V2Au(001) surface [C2/m], d_slab = 11.8 Å
functional: DFT-r2SCAN
average nearest-neighbor distance: 2.547 Å
slab thickness between the outermost nuclei: 10.53 Å
minimum distance between any two atoms: 2.467 Å

SrZnGa(100) surface [Imm2], d_slab = 9.2 Å
functional: DFT-PBEsol
E_vac − EF: 3.39 eV

Pd5InSe [P4/mmm], S substituting for Se, 1 in 4
functional: PET-OMat-S (machine-learned potential)
energy of substitution: 0.10 eV

Ni7Si [Fm-3m], Ge incorporated on the Si sublattice (Ge_Si), 1 of 4 replaced
functional: DFT-r2SCAN
remark: doubtful: the average over energy may be far from the value at the Fermi level itself, and can even change the other way
spin polarisation near the Fermi level: -58.25 %

Os3As2 [P-3m1]
functional: N12
density of states within about 0.4 eV of the Fermi energy: 0.708 states/eV per atom

Mg2HfGa5(100) surface [I4/mmm], d_slab = 10.0 Å
functional: HISS
theoretical electronic band gap: 0.00 eV

GaBNP, In incorporated on the Ga sublattice (In_Ga) in a sheet, 1 of 8 replaced
functional: r2SCAN+D3(BJ)
ionisation energy: 5.50 eV

La2PdZn [P2_1/m], Ga incorporated on the Zn sublattice (Ga_Zn), 1 of 8 replaced
functional: DFT-r2SCAN
cell parameter a: 6.063 Å
b-axis lattice constant: 4.701 Å
unit-cell parameter c: 8.108 Å
mean dopant–neighbour distance over the 9 closest atoms: 3.104 Å
relative change in mean atomic volume: 0.148 %